Calculated properties

r²SCAN+rVV10 with HSE06 band edges run on cubic TiN(100)/hexagonal K3Sb(10-10) contact, lattice match 4 (remark: this method failed a lab check: a barrier's change between two metals on one substrate) finished: n-SBH = 0.251 eV, p-SBH = 0.618 eV
r²SCAN+rVV10 with HSE06 band edges run on P-62m TaN(10-11) on F-43m BN(100), fit 2 (remark: this method failed a lab check: a barrier's change between two metals on one substrate) finished: n-SBH = 2.94 eV, p-SBH = 2.85 eV